Crystal, Space group, System, Theory, Remark, Result
β-Ga2O3, C2/m, "As on O's site, threefold (two tetrahedral Ga neighbors) O site, charge +1, no free-carrier scattering, 1e20 defects/cm³", r²SCAN + T-matrix and Boltzmann transport, this method missed its lab check on dopants that give free carriers; the longest shear waves are probably too slow, mean phonon-defect scattering rate from the mass change alone (1 THz) 0.058 ns⁻¹
3C-SiC, F-43m, "Ga on C's site, charge +2, 3 unpaired electrons, no free-carrier scattering, 1e20 defects/cm³", HSE06 (partly with r²SCAN force constants) + T-matrix and Boltzmann transport, "the same calculation in r2SCAN missed its lab check on dopants that give free carriers; leaves out scattering by the defect's spin or reorientation; from a small supercell, whose images affect the defect strongly", mean phonon-defect scattering rate from the mass change alone (2 THz) 0.32 ns⁻¹; mean phonon-defect scattering rate from the mass change alone (3 THz) 2.1 ns⁻¹; mean phonon-defect scattering rate from the mass change alone (4 THz) 9.7 ns⁻¹; mean phonon-defect scattering rate from the mass change alone (6 THz) 160 ns⁻¹; mean phonon-defect scattering rate from the mass change alone (8 THz) 120 ns⁻¹; mean phonon-defect scattering rate from the mass change alone (12 THz) 55 ns⁻¹